compound & symmetry & functional & result \\
\hline
Ni$_{14}$SnZn & No. 123 & r²SCAN & site moments (Zn) -0.03 μB \\
Br$_5$CuKPu & No. 15 & r2SCAN+U & site moments (Cu) -0.03 μB; site moments (Pu) 4.84 μB \\
I$_6$MnPa & No. 12 & r2SCAN+U+rVV10 & site moments (Mn) 4.61 μB; site moments (Pa) 1.06 μB \\
Bi$_2$Cr$_3$O$_8$ & No. 186 & r2SCAN+U & site moments (Cr) 2.25 μB \\
V2CrNi & P4/mmm & r²SCAN & site moments (V) 1.10 μB; site moments (Cr) -1.35 μB; site moments (Ni) 0.52 μB \\
Rb3PuBr6 & P21/c & r2SCAN+U & site moments (Pu) 4.81 μB \\
NiPtRhTi & No. 47 & r²SCAN & site moments (Ti) -0.14 μB; site moments (Ni) 0.59 μB; site moments (Rh) 0.25 μB; site moments (Pt) 0.13 μB \\
CoGaRhV & No. 216 & r²SCAN & site moments (V) 0.42 μB; site moments (Co) 1.57 μB; site moments (Rh) 0.13 μB \\
LaNi3Pd2 & P6/mmm & r²SCAN & site moments (La) -0.07 μB; site moments (Ni) 0.63 μB; site moments (Pd) 0.09 μB \\
Ca$_2$Ir$_3$Ni & No. 166 & r²SCAN & site moments (Ni) -0.05 μB; site moments (Ir) 0.22 μB \\
H$_3$O$_8$VY$_3$ & No. 11 & r2SCAN+U & site moments (V) 0.72 μB \\
CoNi$_2$ & No. 164 & r²SCAN & site moments (Co) 1.99 μB; site moments (Ni) 0.78 μB \\